DFT results

According to rev-vdW-DF2, Sn<sub>4</sub>S<sub>7</sub>Te [P3m1, no. 156] has an electronic density of states near the Fermi level (within about 0.4 eV) of 0.147 states/eV per atom. According to PBE, Li substituting for Hg in HgGeN<sub>2</sub> [P3m1, no. 156] (25% Li doping) has an electronic density of states near the Fermi level (within about 0.4 eV) of 0.252 states/eV per atom. At the r²SCAN level, Ti2CuAl [P4/mmm] shows an electronic density of states near the Fermi level (within about 0.4 eV) of 0.932 states/eV per atom. According to PBEsol, BeTa3Ga [C2/m] has an electronic density of states near the Fermi level (within about 0.4 eV) of 0.517 states/eV per atom. According to SCAN, Mg substituting for Al in A15 Nb3Al [Pm-3n] (12.5% Mg) has an electronic density of states near the Fermi level (within about 0.4 eV) of 1.216 states/eV per atom. At the PBEsol level, Zn substituting for Co in Li<sub>2</sub>MnCoP<sub>2</sub> [P-4m2, no. 115] (1 out of 8) shows an electronic density of states near the Fermi level (within about 0.4 eV) of 0.478 states/eV per atom. At the PBEsol level, a neutral vacancy on the Au sublattice (next to 9 Au and 3 Sn) in zeta′-Au<sub>5</sub>Sn (24-site supercell) shows an electronic density of states near the Fermi level (within about 0.4 eV) of 0.291 states/eV per atom. At the PBEsol level, a neutral vacancy on the Hf sublattice (site 3 of 3) in Hf<sub>5</sub>ZrN<sub>6</sub> [P2/m, no. 10] (24-site supercell) shows an electronic density of states near the Fermi level (within about 0.4 eV) of 0.249 states/eV per atom.